When a (101)-oriented surface of Au-In compound Au<sub>2</sub>In in I4/mcm (13.6 Å film) is calculated with HSE12s (remark: doubtful: it includes the strain energy of another functional's geometry), the surface energy is 0.7 J/m2. We ran PET-MAD-S 1.6 (machine-learned potential) on a (11-20)-oriented surface of Sc<sub>3</sub>HfSn<sub>2</sub>C<sub>2</sub> (scandium hafnium tin carbide) in P3m1 (5.0 Å film) and found that its surface energy is 1.8 J/m2.